Computed values

a shorted capacitor of polar (Pca21) Hf0.5Zr0.5O2 (001) between N-ended TaN(111) electrodes, 8 cation planes thick, ordered alloy, rock-salt TaN strained to fit the film, abrupt single-domain model, polarization counted from cubic fluorite, polarity named as it started, at the interface that the polarization points toward
functional: r2SCAN+rVV10
remark: not checked against measurements; the film didn't stay uniform, so its phase and any polarization are only the starting ones; an electrode reconstructed; the film reconstructed here
surface density of contacts between the film's Hf and the electrode's N: 8.8 per nm²
length of the shortest contact between hafnium in the film and nitrogen in the electrode: 2.18 angstrom
mean contact distance between the film's hafnium and the electrode's nitrogen atoms: 2.45 angstrom
surface density of contacts between the film's Zr and the electrode's Ta: 12.6 per nm²
length of the shortest contact between zirconium in the film and tantalum in the electrode: 2.98 angstrom
mean contact distance between the film's zirconium and the electrode's tantalum atoms: 3.53 angstrom